Computed values

compound	space group	case	method	result	lab value
Na3AuS2	R-3c	neutral H interstitial, 24-atom cell	PBEsol	total spin magnetic moment of the cell 1 μB; largest single-site spin moment (m<sub>max</sub>) 0.193 μB	-
wurtzite CdTe	-	(10-10) face, 15.8 Å film	WC	E<sub>vac</sub> − E<sub>VBM</sub> 5.28 eV	CdTe (phase not stated): ionisation energy 5.78 eV (p-type, quoted as hole affinity)
ClCu<sub>2</sub>I	Pmc2<sub>1</sub>	(010) face, 21.0 Å film	PET-OMAD-S (machine-learned potential)	surface energy per unit area 0.06 J/m^2	-
β-HgS	-	-	PBEsol	formation energy from the elements -0.18 eV per atom	formation enthalpy -0.2797 eV/atom (black, 298.16 K)